Calculated properties

## ordered CuGa0.5Al0.5O2 in No. 164
PBEsol results
lowest Γ-point phonon frequency excluding acoustic modes (imaginary reported as negative): 60.93 cm-1
average high-frequency dielectric constant: 5.787
n_avg (long-wavelength limit, mean over directions): 2.406
birefringence n_∥ − n_⊥ relative to the optic axis: -0.319

## MgCd2Zn2Te5 in Imm2
PBEsol results
lowest Γ-point phonon frequency excluding acoustic modes (imaginary reported as negative): 25.90 cm-1

## ScInO3 in No. 148
r2SCAN+rVV10 results
lowest Γ-point phonon frequency excluding acoustic modes (imaginary reported as negative): 144.8 cm-1

## Mg2PtAg in No. 123
PBEsol results
lowest Γ-point phonon frequency excluding acoustic modes (imaginary reported as negative): 89.36 cm-1